{"formula": "amorphous In-Zn oxide (In:Zn = 1:3)", "case": "Zn atom (neighbours O at 1.90, 1.95, 2.03 and 2.13 Å; nearest metal Zn at 2.71 Å; 2.55 Å from the defect) at interstitial H (charge +1; as a hydroxyl; nearest metals Zn at 2.5 Å, Zn at 2.5 Å, Zn at 2.6 Å, Zn at 2.6 Å and Zn at 2.6 Å)", "xc": "r²SCAN", "remark": "such values missed their lab check; a learned potential made the glass; includes a lasting rearrangement of the glass", "⁶⁷Zn quadrupolar coupling constant C_Q [MHz]": -26.9, "asymmetry ηQ of the quadrupole coupling tensor": 0.85}
{"formula": "amorphous In-Ga-Zn oxide (In:Ga:Zn = 4:2:3)", "case": "Zn atom (bonded to 4 O at 1.89 to 2.08 Å), defect-free, quenched sample 2", "xc": "r²SCAN", "remark": "such values missed their lab check; a learned potential made the glass", "⁶⁷Zn quadrupolar coupling constant C_Q [MHz]": -32.6, "asymmetry ηQ of the quadrupole coupling tensor": 0.57}
{"formula": "melt-quenched amorphous InGaZnO4 (quench rate 270 K/ps)", "case": "Zn atom (bonded to 5 O; 2.54 Å from the defect) at interstitial H (charge -1; as a hydroxyl; nearest metals Ga at 2.3 Å, Ga at 2.3 Å, Zn at 2.4 Å, Zn at 2.5 Å and In at 3.2 Å)", "xc": "r²SCAN", "remark": "such values missed their lab check; a learned potential made the glass; metals trap two of the electrons, and in HSE06 such forms are almost never as stable as charge +1; includes a lasting rearrangement of the glass; the sign means little, as η is near 1", "⁶⁷Zn quadrupolar coupling constant C_Q [MHz]": 30.0, "asymmetry ηQ of the quadrupole coupling tensor": 0.99}
{"formula": "amorphous multicomponent oxide with In, Ga and Zn cations in a mole ratio of 1:3:2", "case": "Zn atom (bonded to 4 O at 1.91 to 2.03 Å), undefected host, quenched structure no. 7", "xc": "r²SCAN with semicore states", "remark": "such values missed their lab check; a learned potential made the glass", "⁶⁷Zn quadrupolar coupling constant C_Q [MHz]": -16.3}
{"formula": "amorphous multicomponent oxide with In, Ga and Zn cations in a mole ratio of 1:3:6", "case": "Zn atom (bonded to 4 O at 1.92 to 2.09 Å), undefected host, quenched structure no. 3", "xc": "r²SCAN with semicore states", "remark": "such values missed their lab check; a learned potential made the glass", "⁶⁷Zn quadrupolar coupling constant C_Q [MHz]": -24.3}
{"formula": "amorphous multicomponent oxide with In, Ga and Zn cations in a mole ratio of 1:1:4", "case": "Zn atom (bonded to 5 O; 2.88 Å from the defect) at interstitial H (charge +1; as a hydroxyl; nearest metals Zn at 2.5 Å, In at 2.6 Å, Ga at 2.7 Å, In at 2.8 Å and Zn at 2.9 Å)", "xc": "LAK on r²SCAN geometries", "remark": "such values missed their lab check; a learned potential made the glass", "⁶⁷Zn quadrupolar coupling constant C_Q [MHz]": 12.3}
{"formula": "amorphous multicomponent oxide with In, Ga and Zn cations in a mole ratio of 1:1:2", "case": "Zn atom (bonded to 4 O; 3.32 Å from the defect) at interstitial H (charge -1; as H on metal; nearest metals Zn at 1.7 Å, In at 2.0 Å, Zn at 2.5 Å, Ga at 3.1 Å and Zn at 3.1 Å)", "xc": "r²SCAN", "remark": "such values missed their lab check; a learned potential made the glass; usually not the lowest form at this charge; the sign means little, as η is near 1", "⁶⁷Zn quadrupolar coupling constant C_Q [MHz]": 15.3, "asymmetry ηQ of the quadrupole coupling tensor": 0.92}
{"formula": "amorphous multicomponent oxide with In, Ga and Zn cations in a mole ratio of 1:2:1", "case": "Zn atom (bonded to 4 O; to 5 O without the defect; 2.47 Å from the defect) at an O vacancy (charge 0; the missing O was bonded to 1 In, 2 Ga and 1 Zn; nearest metals Ga at 1.6 Å, In at 1.7 Å, Ga at 2.1 Å, Zn at 2.5 Å and Zn at 3.6 Å)", "xc": "r²SCAN", "remark": "such values missed their lab check; a learned potential made the glass", "⁶⁷Zn quadrupolar coupling constant C_Q [MHz]": 25.1, "asymmetry ηQ of the quadrupole coupling tensor": 0.41}
{"formula": "amorphous multicomponent oxide with In, Ga and Zn cations in a mole ratio of 2:1:1", "case": "Zn atom (bonded to 4 O; 3.39 Å from the defect) at an O vacancy holding one H (charge +1; as H on metal; the missing O was bonded to 3 In and 1 Zn; nearest metals In at 1.9 Å, In at 2.5 Å, Zn at 2.6 Å, In at 2.7 Å and In at 3.3 Å)", "xc": "LAK on r²SCAN geometries", "remark": "such values missed their lab check; a learned potential made the glass; includes a lasting rearrangement of the glass", "⁶⁷Zn quadrupolar coupling constant C_Q [MHz]": 10.1}
{"formula": "amorphous multicomponent oxide with In, Ga and Zn cations in a mole ratio of 3:1:1", "case": "Zn atom (bonded to 4 O at 1.91 to 2.12 Å), undefected host, quenched structure no. 4", "xc": "r²SCAN", "remark": "such values missed their lab check; a learned potential made the glass", "⁶⁷Zn quadrupolar coupling constant C_Q [MHz]": 25.1, "asymmetry ηQ of the quadrupole coupling tensor": 0.38}
{"formula": "amorphous GaZnO_x (Ga/Zn = 1/2)", "case": "Zn atom (bonded to 4 O; 2.70 Å from the defect) at an O vacancy (charge 0; the missing O was bonded to 2 Ga and 1 Zn; nearest metals Ga at 1.5 Å, Ga at 1.6 Å, Zn at 2.0 Å, Zn at 2.7 Å and Zn at 3.6 Å)", "xc": "HSE06 on r²SCAN geometries", "remark": "such values missed their lab check; a learned potential made the glass", "⁶⁷Zn quadrupolar coupling constant C_Q [MHz]": 21.6}
{"formula": "amorphous In-Ga-Zn oxide (In:Ga:Zn = 2:1:3)", "case": "Zn atom (bonded to 5 O; to 4 O without the defect; 3.22 Å from the defect) at an O vacancy holding one H (charge +1; as H on metal; the missing O was bonded to 2 In and 2 Zn; nearest metals In at 1.9 Å, Zn at 1.9 Å, In at 2.4 Å, Zn at 2.4 Å and Zn at 3.7 Å)", "xc": "HSE06 on r²SCAN geometries", "remark": "such values missed their lab check; a learned potential made the glass", "⁶⁷Zn quadrupolar coupling constant C_Q [MHz]": -18.4}